Computed values

an isolated pair of neutral Os and Ir atoms (lowest electronic state found, relative to the separate atoms) was studied in scalar-relativistic ωB97M-V (remark: not checked against measurements), where its pair interaction energy at an interatomic distance of 0.45 Å equals 7682.0 eV, its pair interaction energy at an interatomic distance of 0.5 Å equals 5380.1 eV, its pair interaction energy at an interatomic distance of 0.6 Å equals 2729.2 eV, its pair interaction energy at an interatomic distance of 0.7 Å equals 1496.6 eV, its pair interaction energy at an interatomic distance of 0.8 Å equals 855.5 eV and its pair interaction energy at an interatomic distance of 0.9 Å equals 501.8 eV.